Computed values

Formula & Symmetry & Functional & Remark & K$_{0}$ [GPa] & experimental value \\
\hline
tetragonal WPd$_{3}$Cu$_{2}$ & P4/mmm & PET-OMAD-S (machine-learned potential) & - & 194 & - \\
tetragonal ordered Cs$_{0.5}$K$_{0.5}$LiSe & P4mm & MACE-MPA-0 (machine-learned potential) & - & 15 & - \\
monoclinic CuAgBi$_{2}$O$_{4}$ & C2/m & LDA & - & 71 & - \\
rhombohedral Cd$_{7}$S$_{5}$Te$_{2}$ & R3m & PBEsol & - & 53 & - \\
tetragonal MgY$_{2}$Rh & P4/mmm & MACE-MPA-0 (machine-learned potential) & - & 56 & - \\
trigonal SrPbWO$_{6}$ & P312 & PBEsol & - & 83 & - \\
tetragonal RbAlTe$_{2}$ & I4/mcm & SG4 & - & 19 & - \\
MgAl2Se2S2 & P2 & PET-MAD-S 1.6+D3(BJ) (machine-learned potential) & - & 50 & - \\
triclinic ordered Hf$_{0.5}$Zr$_{1.5}$Sb & P1 & PBEsol & - & 119 & - \\
hexagonal Zn$_{3}$S$_{2}$Te & P6$_{3}$mc & PBEsol & - & 65 & - \\
hexagonal CsBeSb & P$\bar{6}$m2 & PET-OMAD-S (machine-learned potential) & - & 30 & - \\
monoclinic ordered PbZr$_{0.5}$Ti$_{0.5}$O$_{3}$ & Cm & PBEsol & - & 117 & PbZr0.5Ti0.5O3 (alloy): bulk modulus 76 GPa (ceramic, sample possibly porous) \\
tetragonal TaTi$_{2}$Ru$_{3}$ & P4/mmm & HSE06 & - & 254 & - \\
orthorhombic Fe$_{2}$Zn$_{2}$OSe$_{3}$ & C222 & PBEsol & - & 72 & - \\
KSnBr3 & R3c & PET-OMat-S (machine-learned potential) & - & 5 & - \\
Pt2Cu5Ni & I4/mmm & MACE-MPA-0 (machine-learned potential) & - & 159 & - \\
tetragonal PdO & P42/mmc & r²SCAN & - & 181 & - \\
rhombohedral CaB$_{2}$GeO$_{6}$ & R$\bar{3}$ & PET-OMat-S (machine-learned potential) & - & 125 & - \\
BaLiSn & P63/mmc & r²SCAN & doubtful: it relaxed to a cell whose proportions differ from the given one's by over 8% & 24 & - \\
trigonal AuMgBi & P3m1 & PBEsol & - & 48 & - \\
LaZnGe & P4/nmm & PET-OMAD-S (machine-learned potential) & - & 63 & - \\
V3Mo2Pd & P4/mmm & PET-MAD-S 1.6 (machine-learned potential) & - & 182 & - \\
Ge3SnO8 & C2/m & PBEsol & - & 217 & - \\
Ti6Nb3NiPd2 & Cmmm & MACE-MPA-0 (machine-learned potential) & - & 140 & - \\
hexagonal BaSb & P$\bar{6}$m2 & PET-OMAD-S (machine-learned potential) & - & 29 & - \\
trigonal RbYTe$_{2}$ & P$\bar{3}$m1 & PBEsol & - & 30 & - \\
Sr2NiAu3Zn4 & Amm2 & PBEsol & - & 77 & - \\
Mg2AlGa3O8 & R-3m & MACE-MPA-0 (machine-learned potential) & - & 164 & - \\
MgTiSe3 & R-3 & PBEsol & - & 65 & - \\
triclinic ScZn$_{2}$SbS$_{5}$O & P1 & PBEsol & - & 83 & - \\
hexagonal ordered SrAg$_{3}$Al$_{0.5}$Ga$_{1.5}$ & P$\bar{6}$m2 & MACE-MPA-0 (machine-learned potential) & - & 52 & - \\
rhombohedral PdAlO$_{2}$ & R$\bar{3}$m & SevenNet-0 (machine-learned potential) & - & 201 & - \\